Simulation summary

formula & system & method & result \\
\hline
first transition state in the aqueous cleavage of the Sn-N bond of Sn(OH)3-NHSn(OH)3 (a cluster model of the oxidised surface of a nitride of Sn) by HCl & 3 further explicit waters, etchant at 1 mol/L, its parts already together, a path on which the metal first binds the new group; at this point: Sn-Cl forms & ωB97M-V/SMD//B3LYP-D4 & Sn-N Wiberg bond order (bond to the leaving group) 0.54; intrinsic atomic orbital charge on the central Sn 1.92 e; intrinsic atomic orbital charge on the leaving N -0.96 e; Sn-Cl Wiberg bond order (forming bond) 0.12 \\
the third transition state in the aqueous cleavage of the Sn-N bond of Sn(OH)3-NHSn(OH)3 (a cluster model of the oxidised surface of a nitride of Sn) by HF2⁻ & 3 further explicit waters, etchant at 1 mol/L, a path on which the metal first binds the new group; at this point: Sn-N breaks & ωB97M-V/SMD//B3LYP-D4 & Sn-N Wiberg bond order (bond to the leaving group) 0.03; intrinsic atomic orbital charge on the central Sn 2.02 e; intrinsic atomic orbital charge on the leaving N -1.01 e \\
first transition state in the aqueous cleavage of the Sn-N bond of Sn(OH)3-NHSn(OH)3 (a cluster model of the oxidised surface of a nitride of Sn) by H2O2 (keeping its O-O bond) & 3 further explicit waters, etchant at 1 mol/L, a path on which the metal first binds the new group; at this point: Sn-O forms, Sn-O breaks and H transfer & ωB97M-V/SMD//B3LYP-D4 & Sn-N Wiberg bond order (bond to the leaving group) 0.54; intrinsic atomic orbital charge on the central Sn 1.91 e; intrinsic atomic orbital charge on the leaving N -0.95 e; Sn-O Wiberg bond order (forming bond) 0.15 \\
intermediate in the aqueous cleavage of the Sn-N bond of Sn(OH)3-NHSn(OH)3 (a cluster model of the oxidised surface of a nitride of Sn) by HF & 3 further explicit waters, etchant at 1 mol/L, a path on which the metal first binds the new group; at this point: with the bond whole and a new group other than water on the metal & ωB97M-V/SMD//B3LYP-D4 & Sn-N Wiberg bond order (bond to the leaving group) 0.42; intrinsic atomic orbital charge on the central Sn 1.97 e; intrinsic atomic orbital charge on the leaving N -0.95 e; Sn-F Wiberg bond order (new bond) 0.46 \\